First-principles data

Al5 Fe6 Mn1 (010) (Cmmm), 18.0 Å film | BLYP | density of states within about 0.2 eV of the Fermi energy 1.080 states/eV per atom | spin polarization near E$_F$ -26.89 % | maximum spin magnetic moment on a single atom 1.890 Bohr magnetons